ferroelectric o-phase (Pca21) Hf<sub>0.5</sub>Zr<sub>0.5</sub>O<sub>2</sub> (001) layer between two grounded Ti-terminated TiN (111) contacts, ordered alloy, 4 cation layers thick, TiN (NaCl structure) strained to the film's in-plane lattice, single-domain state, abrupt interfaces, polarization zero at cubic fluorite; r2SCAN+rVV10 (remark: not checked against measurements); lower principal misfit strain in the electrode fitted to the film (+ tensile, − compressive): 1.2 %; maximum principal strain of the electrode matched to the film (tensile positive): 1.4 %
a shorted capacitor of polar (Pca21) Hf0.5Zr0.5O2 (001) between C-ended TiC(111) electrodes, 8 cation planes thick, ordered alloy, rock-salt TiC strained to fit the film, single domain, polarization counted from cubic fluorite; r2SCAN+rVV10 (remark: not checked against measurements); lower principal misfit strain in the electrode fitted to the film (+ tensile, − compressive): -1.1 %; maximum principal strain of the electrode matched to the film (tensile positive): -0.8 %
short-circuited TaN(110)/Hf<sub>0.5</sub>Zr<sub>0.5</sub>O<sub>2</sub>(001)/TaN(110) capacitor with a ferroelectric Pca2_1 film, ordered alloy, 8 cation layers thick, TaN (NaCl structure) strained to the film's in-plane lattice, single-domain state, abrupt interfaces, polarization zero at cubic fluorite; r2SCAN+rVV10 (remark: not checked against measurements); lower principal misfit strain in the electrode fitted to the film (+ tensile, − compressive): -2.4 %; maximum principal strain of the electrode matched to the film (tensile positive): -0.6 %
a shorted capacitor of polar (Pca21) Hf0.5Zr0.5O2 (111) between Ru(0001) electrodes, 6 cation planes thick, ordered alloy, at +1% biaxial strain, hcp Ru strained to fit the film, abrupt single-domain model, polarization counted from cubic fluorite; r2SCAN+rVV10 (remark: not checked against measurements); lower principal misfit strain in the electrode fitted to the film (+ tensile, − compressive): 0.9 %; maximum principal strain of the electrode matched to the film (tensile positive): 3.6 %
short-circuited Au(111)/HfO<sub>2</sub>(001)/Au(111) capacitor with a polar Pca2_1 film, sharp-interface monodomain model, 8 cation planes, fcc Au strained to the film's in-plane cell, cubic fluorite reference for P; r2SCAN+rVV10 (remark: not checked against measurements); lower principal misfit strain in the electrode fitted to the film (+ tensile, − compressive): 3.4 %; maximum principal strain of the electrode matched to the film (tensile positive): 3.7 %
ferroelectric o-phase (Pca21) ZrO<sub>2</sub> (001) layer between two grounded O-terminated IrO<sub>2</sub> (100) contacts, 8 cation planes thick, rutile IrO2 strained to fit the film, single domain, polarization counted from cubic fluorite; r2SCAN+rVV10 (remark: not checked against measurements); lower principal misfit strain in the electrode fitted to the film (+ tensile, − compressive): -4.2 %; maximum principal strain of the electrode matched to the film (tensile positive): -2.5 %
a shorted capacitor of polar (Pca21) Hf0.5Zr0.5O2 (111) between N-ended MoN(0001) electrodes, 6 cation planes thick, ordered alloy, NiAs-type MoN strained to fit the film, abrupt single-domain model, polarization counted from cubic fluorite; r2SCAN+rVV10 (remark: not checked against measurements); lower principal misfit strain in the electrode fitted to the film (+ tensile, − compressive): -5.4 %; maximum principal strain of the electrode matched to the film (tensile positive): -2.9 %
a shorted capacitor of polar (Pca21) Hf0.5Zr0.5O2 (001) between Ir(110) electrodes, 8 cation planes thick, ordered alloy, fcc Ir strained to fit the film, abrupt single-domain model, polarization counted from cubic fluorite; r2SCAN+rVV10 (remark: not checked against measurements); lower principal misfit strain in the electrode fitted to the film (+ tensile, − compressive): -3.6 %; maximum principal strain of the electrode matched to the film (tensile positive): -1.8 %
a shorted capacitor of polar (Pca21) Hf0.5Zr0.5O2 (001) between VN(110) electrodes, 8 cation planes thick, ordered alloy, rock-salt VN strained to fit the film, single domain, polarization counted from cubic fluorite; r2SCAN+rVV10 (remark: not checked against measurements); lower principal misfit strain in the electrode fitted to the film (+ tensile, − compressive): 4.5 %; maximum principal strain of the electrode matched to the film (tensile positive): 6.4 %
a shorted capacitor of polar (Pca21) HfO2 (111) between Si-ended NiSi2(111) electrodes, 6 cation planes thick, fluorite-type NiSi2 strained to fit the film, abrupt single-domain model, polarization counted from cubic fluorite; r2SCAN+rVV10 (remark: not checked against measurements); lower principal misfit strain in the electrode fitted to the film (+ tensile, − compressive): -6.5 %; maximum principal strain of the electrode matched to the film (tensile positive): -4.0 %
metal-ferroelectric-metal stack of (001)-oriented P4mm PbTiO<sub>3</sub> and Pt(001) electrodes at zero bias, 25 cation planes thick, ending in PbO, fcc Pt strained to fit the film, abrupt single-domain model; r2SCAN+rVV10 (remark: not checked against measurements); lower principal misfit strain in the electrode fitted to the film (+ tensile, − compressive): -1.4 %; maximum principal strain of the electrode matched to the film (tensile positive): -1.4 %
wurtzite-phase AlN(0001) film with top and bottom RuAl(110) electrodes shorted together, film thickness 8 cation planes, CsCl-structured RuAl strained in-plane to match the film, atomically sharp interfaces, single-domain state; r2SCAN+rVV10 (remark: not checked against measurements); lower principal misfit strain in the electrode fitted to the film (+ tensile, − compressive): 4.0 %; maximum principal strain of the electrode matched to the film (tensile positive): 6.2 %
(0001) slab of AlN in the wurtzite structure between the MoO<sub>2</sub> faces of shorted SrMoO<sub>3</sub>(001) electrodes, 8 cation planes thick, cubic perovskite SrMoO3 strained to fit the film, single domain; r2SCAN+rVV10 (remark: not checked against measurements); lower principal misfit strain in the electrode fitted to the film (+ tensile, − compressive): -4.6 %; maximum principal strain of the electrode matched to the film (tensile positive): -0.9 %
t-PbTiO<sub>3</sub>(001) (space group P4mm) between Co-terminated CoAl(001) electrodes in short circuit, 17 cation layers, TiO<sub>2</sub>-terminated, CsCl-type CoAl strained to match the film, abrupt interfaces, single domain; r2SCAN+rVV10 (remark: not checked against measurements); lower principal misfit strain in the electrode fitted to the film (+ tensile, − compressive): -2.6 %; maximum principal strain of the electrode matched to the film (tensile positive): -2.6 %
short-circuited metal-ferroelectric-metal capacitor of P4mm KNbO<sub>3</sub>(001) with NbO<sub>2</sub>-terminated SrNbO<sub>3</sub>(001) as the metal, 17 cation layers, KO-terminated, cubic perovskite SrNbO<sub>3</sub> strained to match the film, abrupt interfaces, single domain; r2SCAN+rVV10 (remark: not checked against measurements); lower principal misfit strain in the electrode fitted to the film (+ tensile, − compressive): -1.4 %; maximum principal strain of the electrode matched to the film (tensile positive): -1.4 %
WSi<sub>2</sub>(001)/Pca2_1-Hf<sub>0.5</sub>Zr<sub>0.5</sub>O<sub>2</sub>(001)/WSi<sub>2</sub>(001) junction in short circuit with Si termination of both electrodes, 8 cation planes thick, ordered alloy, tetragonal WSi2 strained to fit the film, abrupt single-domain model, polarization counted from cubic fluorite; r2SCAN+rVV10 (remark: not checked against measurements); lower principal misfit strain in the electrode fitted to the film (+ tensile, − compressive): -0.6 %; maximum principal strain of the electrode matched to the film (tensile positive): 3.5 %